Simulation summary

Formula & Space group & System & Method & Remark & Result \\
\hline
rhombohedral Hg5Se4Te & R3m & same cell size and shape as Cd5Se4Te & r2SCAN & - & min. optical phonon freq. at Γ (imag. as negative) 13.33 cm-1 \\
rhombohedral NaZnSeH & R-3m & - & M06-SX & - & calculated bandgap 3.67 eV \\
rhombohedral Y2CrN & R-3m & - & r2SCAN & - & density of states N(E) averaged over approximately E_F ± 0.2 eV 0.503 states/eV per atom; mean Fermi velocity ⟨v_F⟩ 3.309 10⁵ m/s; spin polarisation near the Fermi level 13.02 %; maximum local spin moment 4.140 Bohr magnetons \\
tetragonal Zr3ScAu4 & I4mm & - & PBEsol & without LO-TO splitting & maximum zone-center phonon frequency (no LO-TO splitting) 237 cm-1 \\